DFT results

HfNb2Si2 [P4/mbm], (100) surface, 6.8 Å film by MS0 -> work function 4.0 eV
Li4Mg4BiAs3 [P-43m] by PBEsol (remark: doubtful) -> mean electronic relative permittivity 9.040, long-wavelength refractive index (mean over directions) 3.007
Ba2LuWO6 [Fm-3m] by PBEsol -> Poisson's ratio (Hill average) 0.271, longitudinal speed of sound in a polycrystal 5.675 km/s, transverse speed of sound in a polycrystal 3.181 km/s, elastic Debye temperature 435.4 K
Hf5TiC3N3 [P3m1], Si substituting for C (site 1 of 3), 1 in 9 by SevenNet-l3i5 (machine-learned potential) -> substitution energy 2.5 eV
In2Ga5Sb7 [P1], neutral Ga-on-In antisite (site 1 of 2), 28-atom cell, from the pure elements by r2SCAN+D3(BJ) -> defect formation energy 0.0 eV
BaLaNiRuO6 (100) [I-4], 11.1 Å film by r2SCAN -> ionization potential 5.3 eV
Ca3MgCuSe5 [Imm2] by r2SCAN -> volume 23 Å³ per atom
RbCu2VS4 [Ama2], thallium substituting for rubidium, 1 in 4 by LDA (remark: doubtful: it includes the strain energy of another functional's geometry) -> substitution energy 2.2 eV
V10Si6C [P-31m], tungsten substituting for vanadium (site 3 of 3), 1 in 20 by r2SCAN+SOC -> substitution energy 0.7 eV
InAl2GaBP5 [Cm] by PET-OMat-S (machine-learned potential) -> shear modulus (Hill average) 43.05 GPa, Young's modulus (Hill average) 109.5 GPa, highest zone-centre vibration of the computed cell 697.2 cm⁻¹, energy of mixing from InGa3BP5 and InAl3BP5 in the R3m structure 1.528 meV/atom, Poisson's ratio (Hill average) 0.272, Vickers hardness (empirical estimate) 6.500 GPa
Ba2C2Br [C2/c] by SCAN (remark: doubtful: it includes the strain energy of another functional's geometry) -> energy of formation -1.0 eV per atom
Y2FeIr4P3 [C222] by r2SCAN -> lattice constant a 5.703 Å, lattice constant b 5.704 Å, lattice constant c 9.870 Å
titanium monoantimonide [P213] by MS2 (remark: doubtful: it includes the strain energy of another functional's geometry) -> energy of formation -0.6 eV per atom [lab value: TiSb (P63/mmc): formation enthalpy -140.6 kJ/mol (combustion calorimetry)]
ordered Ga0.875Al0.125P0.75As0.25 [Cmm2] by evGW@r2SCAN -> calculated widest gap near the Fermi level 1.999 eV, calculated gap between filled and empty levels 1.999 eV
Sc8SnGe3Se4 [R-3m] by PET-OMAD-S (machine-learned potential) -> energy of formation -1.3 eV per atom
Y2FeCo3Si4 [P-4m2], neutral Co vacancy (site 3 of 3), 40-atom cell, from the pure elements by HSE06 (remark: doubtful: it includes the strain energy of another functional's geometry) -> defect formation energy 1.7 eV
scandium monoxide [R-3m] by r2SCAN+D3(BJ)-ATM -> volume 14 Å³ per atom
Sc3Cu4Si2 [P-62m], (10-10) surface, 11.0 Å film by r2SCAN -> work function 3.5 eV
gadolinium disulfide (001) [P21/c], 7.8 Å film by PBEsol -> net moment 2.3 μB per atom
Te4O9 [R-3] by LDA -> calculated widest gap near the Fermi level 2.294 eV, calculated gap between filled and empty levels 2.294 eV
SrMgCu2Zn2 [P-3m1] by TM (remark: doubtful: it includes the strain energy of another functional's geometry) -> energy of formation -0.1 eV per atom
La3NdS4F4 [I4mm] by PBEsol -> density 5.843 g/cm³, mean distance to the nearest neighbour 2.653 Å, lattice constant a 5.622 Å, lattice constant c 13.76 Å, mean distance from Nd to its 4 nearest neighbours 2.552 Å, mean distance from La to its 4 nearest neighbours 2.539 Å
Sc5AgSe4S4 [Imm2] by HSE06 -> volume 24 Å³ per atom
BeCd3Te4 [P-43m], Ga substituting for Cd, 1 in 12 by HSE06 (remark: doubtful: it includes the strain energy of another functional's geometry) -> substitution energy 1.4 eV